At the r2SCAN+D3(BJ) level, TiVS2Se2 in P-3m1 shows a min. optical phonon freq. at Γ (imag. as negative) of 36.11 cm-1. At the r2SCAN level, BaCdPt2Al in I-4m2 (in the BaCdPt2In lattice) shows a min. optical phonon freq. at Γ (imag. as negative) of 52.75 cm-1. According to HSE06, SrLaIr2P2 in P-3m1 has a min. optical phonon freq. at Γ (imag. as negative) of 56.83 cm-1. According to PBEsol, Cu2SiS3 in Imm2 has a min. optical phonon freq. at Γ (imag. as negative) of 68.95 cm-1. According to rVV10, NaTaOCl4 in C2 (ε_biax = -1.6% in the (100) plane) has a min. optical phonon freq. at Γ (imag. as negative) of 31.63 cm-1. According to PBEsol, InGaZnO4 in R3m (-1.5% [1-100] uniaxial strain) has a min. optical phonon freq. at Γ (imag. as negative) of 85.28 cm-1. According to PET-OMAD-S+D3(BJ) (machine-learned potential), Cs2SnCl2I2 in I4/mmm (ε_biax = +1.6% in the (100) plane) has a min. optical phonon freq. at Γ (imag. as negative) of 24.74 cm-1. At the PBEsol level, Sr2GaNbO6 in I4/m shows a min. optical phonon freq. at Γ (imag. as negative) of 15.81 cm-1, an orientationally averaged electronic relative permittivity εr,∞ of 4.818, a mean long-wavelength refractive index of 2.195 and a Δn (ne − no) of 0.013.